Compound  Symmetry  System  Method  Remark  Result
YRu2Ga2C  P4/mmm  -  GGA-PBEsol  -  lowest optical phonon at the zone centre (negative if imaginary) 103.0 cm⁻¹
Mg4CsSb3  P4/mmm  at a pressure of 2 GPa  GGA-PBEsol  -  lowest optical phonon at the zone centre (negative if imaginary) 56.06 cm⁻¹
Bi4AuIn3  I-42m  -  vdW-DF  -  lowest optical phonon at the zone centre (negative if imaginary) 16.25 cm⁻¹
Ga4SSe3Te2  R3m  -  r2SCAN+D3(BJ)  -  lowest optical phonon at the zone centre (negative if imaginary) -76.44 cm⁻¹
KTlI2  R3m  -  GGA-PBEsol  -  lowest optical phonon at the zone centre (negative if imaginary) 43.06 cm⁻¹; mean electronic relative permittivity 4.141; long-wavelength refractive index (mean over directions) 2.035; birefringence (extraordinary less ordinary index) -0.019
RbNa2As  R-3m  -  GGA-PBEsol  -  lowest optical phonon at the zone centre (negative if imaginary) 39.23 cm⁻¹
Sn4Sr2Te5S  C2/m  -  GGA-PBEsol  -  lowest optical phonon at the zone centre (negative if imaginary) -37.83 cm⁻¹
Y2ZnIn  P4/mmm  +2.4% uniaxial strain along [001]  HSE06  -  lowest optical phonon at the zone centre (negative if imaginary) 100.7 cm⁻¹
SrHgSi  P63/mmc  +1.6% uniaxial strain along [0001]  LDA  -  lowest optical phonon at the zone centre (negative if imaginary) 41.98 cm⁻¹
Pt5In  P-62m  +1.6% biaxial strain in the (0001) plane, other dimensions held  r²SCAN  -  lowest optical phonon at the zone centre (negative if imaginary) 50.79 cm⁻¹
Ga2Au2La  I4/mmm  -  GGA-PBEsol  -  lowest optical phonon at the zone centre (negative if imaginary) 19.56 cm⁻¹
GaTa2B  R3m  -  PET-OMAD-S (machine-learned potential)  -  lowest optical phonon at the zone centre (negative if imaginary) 107.5 cm⁻¹
RhFe3  Pm-3m  -  HSE06  not the ground state  lowest optical phonon at the zone centre (negative if imaginary) 123.1 cm⁻¹
Ag2GaBO4  I-4  -  GGA-PBEsol  -  lowest optical phonon at the zone centre (negative if imaginary) 54.74 cm⁻¹
LiCd2GaS4  I-42m  +1.5% biaxial strain in the (001) plane  GGA-PBEsol  -  lowest optical phonon at the zone centre (negative if imaginary) 65.35 cm⁻¹
scheelite-type WBaO4  I4_1/a  shear strain of +3.6% between the [110] and [001] directions  r²SCAN  -  lowest optical phonon at the zone centre (negative if imaginary) 61.26 cm⁻¹
Au3Na2KSbP  R3m  -  r²SCAN  -  lowest optical phonon at the zone centre (negative if imaginary) 33.00 cm⁻¹
merenskyite (PdTe2)  -  ε = -2.25% along [0001], all other strain components zero  LDA  -  lowest optical phonon at the zone centre (negative if imaginary) 86.26 cm⁻¹
Nb3Cu2  I4/mmm  -  SevenNet-l3i5 (machine-learned potential)  -  lowest optical phonon at the zone centre (negative if imaginary) 90.53 cm⁻¹
Ga3NAs2  P3m1  -1.2% biaxial strain parallel to (10-10)  MACE-MPA-0 (machine-learned potential)  -  lowest optical phonon at the zone centre (negative if imaginary) 54.53 cm⁻¹
FeTl3  P42/mnm  -  r²SCAN  -  lowest optical phonon at the zone centre (negative if imaginary) 20.18 cm⁻¹
Zr3Sc3Ru2Pd4  I4/mmm  -1.6% biaxial strain in the (110) plane  r²SCAN  -  lowest optical phonon at the zone centre (negative if imaginary) 66.23 cm⁻¹
Sn2O3  C2/m  +1% biaxial strain parallel to (001)  r2SCAN+D3(BJ)  -  lowest optical phonon at the zone centre (negative if imaginary) 61.81 cm⁻¹
ZnPt2TiLa  I-4m2  +1.5% biaxial strain parallel to (100)  r²SCAN  -  lowest optical phonon at the zone centre (negative if imaginary) 74.18 cm⁻¹
SnInMg6  P4/mmm  -  GGA-PBEsol  -  lowest optical phonon at the zone centre (negative if imaginary) 68.38 cm⁻¹; resistivity from phonons at 300 K (in the basal plane) 7.532 μΩ cm; resistivity from phonons at 300 K (along c) 8.385 μΩ cm; electron-phonon coupling constant λ 0.384; electrons' mean free path at 300 K 13.96 nm
HgNa2SiS4  I-42m  -  PET-OMAD-S (machine-learned potential)  -  lowest optical phonon at the zone centre (negative if imaginary) 34.68 cm⁻¹
Mg2Ge4S3Se3  Cm  -  r²SCAN  -  lowest optical phonon at the zone centre (negative if imaginary) -48.03 cm⁻¹
In3Ni3Rh3ScY2  Imm2  +0.5% biaxial strain parallel to (010)  r²SCAN  -  lowest optical phonon at the zone centre (negative if imaginary) 55.34 cm⁻¹
Cu3AsS4  P-43m  +0.8% biaxial strain parallel to (001)  r²SCAN  -  lowest optical phonon at the zone centre (negative if imaginary) 79.02 cm⁻¹
In3ZnBa  I-4m2  -  PET-MAD-S 1.6 (machine-learned potential)  -  lowest optical phonon at the zone centre (negative if imaginary) 16.23 cm⁻¹
Pb5SrTe6  C2/m  at a pressure of 1.5 GPa  r²SCAN  -  lowest optical phonon at the zone centre (negative if imaginary) 36.51 cm⁻¹
PdZrHfMg  P4mm  -  PET-OMat-S (machine-learned potential)  -  lowest optical phonon at the zone centre (negative if imaginary) 110.9 cm⁻¹